Simulation summary

| Crystal | Symmetry | Theory | Remark | Formation enthalpy [eV/atom] |
|---|---|---|---|---|
| orthorhombic ZrAg4 | Immm, #71 | SevenNet-0 (machine-learned potential) | - | 0.00 |
| Rh14SiGe | Fmm2 | DFT (r2SCAN) | - | -0.12 |
| LaCoC | P21/c | DFT (LDA) | - | -0.20 |
| trigonal Hf6CN2 | P-31m, #162 | DFT (PBEsol) | - | -1.12 |
| hexagonal RbY2TlS4 | P-6m2, #187 | MACE-MPA-0 (machine-learned potential) | - | -1.68 |
| cubic ordered Mg0.25Cd0.75Se | P-43m, #215 | hybrid DFT (HSE06) | - | -0.92 |
| tetragonal SrMg4 | I4/m, #87 | DFT (PBEsol) | - | -0.01 |
| monoclinic K2PdCd2Cl8 | C2/m, #12 | optB88-vdW | doubtful: it includes the strain energy of another functional's geometry | -1.42 |